Sc occupying one Hf site in a monoclinic HfO2(010) stack with Mo(110) top and bottom electrodes and extra O at an areal density of 5.6 nm⁻², N = 9.4×10¹³ cm⁻², m-HfO2 site coordinated to 7 O, 3.2 Å from the electrode's outermost plane at interface 1 by DFT-PBEsol (remark: one site in one model; another form of the defect shifts it differently; only its sign was checked against measurements) -> electron barrier shift (positive for an increase in effective work function) 0.18 eV